First-principles data

Task: estimate the HSE06 result for Ba$_{3}$Sc(CO$_{3}$)F$_{7}$(0 1 0) surface (space group Cmcm, #63) (top layer Sc, then 4 F and 2 Ba, from the bulk band edges).
Answer: ionisation energy 6.8 eV

Task: estimate the r2SCAN+rVV10 result for ordered Mg$_{0.75}$Hg$_{0.25}$Te(2 1 0) surface (space group P-43m, #215) (top layer half a plane of Mg, then half a plane of Te, Mg (out of MgHg) and 2 Te, from the bulk band edges).
Answer: ionisation energy 6.2 eV

Task: estimate the r2SCAN+rVV10 result for the (10-1) surface of HfS3 (space group P21/m) (ending in S over 2 S, from the bulk band edges).
Answer: ionisation energy 6.0 eV

Task: estimate the r2SCAN result for the (0001) surface of BiScTeO6 (space group P-31c) (ending in half a plane of Bi over 3 O, from the bulk band edges).
Answer: ionisation energy 5.6 eV

Q: What does r2SCAN+rVV10 give for BaAu$_{2}$S$_{2}$(0 0 1) surface (space group I4$_{1}$/amd, #141) (top layer half a plane of BaS$_{2}$, then 2 Au, from the bulk band edges)?
A: The ionisation energy is 4.8 eV.

Q: What does HSE06 give for CuMnCrO$_{4}$(1 1 0) surface (space group Imma, #74) (top layer MnCrO$_{2}$, then 2 O, from the bulk band edges)?
A: The ionisation energy is 5.5 eV.

Q: What does r2SCAN give for the (11-20) surface of Ge3N4 (space group P31c) (ending in half a plane of N over Ge, from the bulk band edges)?
A: The ionisation energy is 7.6 eV.

Q: What does r2SCAN give for La$_{2}$GaN$_{3}$(1 0 -1) surface (space group C2/c, #15) (top layer LaGa, then LaN$_{2}$, from the bulk band edges)?
A: The ionisation energy is 3.4 eV.

Q: What does r2SCAN+rVV10 give for NaP$_{15}$(0 0 1) surface (space group P-1, #2) (top layer P, then 2 P, 2 P, P and P, from the bulk band edges)?
A: The ionisation energy is 5.6 eV.

Task: estimate the HSE06 result for the (10-1) surface of LaAl3O6 (space group C2/c) (ending in Al over 2 O, from the bulk band edges).
Answer: ionisation energy 7.8 eV

Q: What does r2SCAN+U+rVV10 give for cesium manganese triiodide(11-20) surface (space group P6$_{3}$/mmc, #194) (top layer half a plane of CsMnI, then 2 I, from the bulk band edges)?
A: The ionisation energy is 5.6 eV.

Task: estimate the HSE06 result for BaBi$_{2}$B$_{4}$O$_{10}$(1 0 -2) surface (space group P2$_{1}$/c, #14) (top layer O, then B, from the bulk band edges).
Answer: ionisation energy 6.3 eV

Task: estimate the r2SCAN+rVV10 result for ordered Hg$_{0.25}$Zn$_{0.75}$Te(1 0 0) surface (space group Pmn2$_{1}$, #31) (top layer HgZnTe$_{2}$, then Te, from the bulk band edges).
Answer: ionisation energy 5.2 eV

Q: What does r2SCAN give for SrRu$_{2}$O$_{6}$(10-10) surface (space group P6$_{3}$/mcm, #193) (top layer half a plane of SrO$_{2}$, then Ru, from the bulk band edges)?
A: The ionisation energy is 6.0 eV.

Q: What does HSE06 give for PrY$_{3}$S$_{6}$(1 0 0) surface (space group P2$_{1}$/m, #11) (top layer S, then Y and S, from the bulk band edges) (remark: 4f levels left out)?
A: The ionisation energy is 5.8 eV.

Q: What does r2SCAN+rVV10 give for C$_{4}$H$_{7}$N$_{8}$NaO$_{3}$(1 0 -1) surface (space group P-1, #2) (top layer 2 N, then Na, from the bulk band edges)?
A: The ionisation energy is 6.7 eV.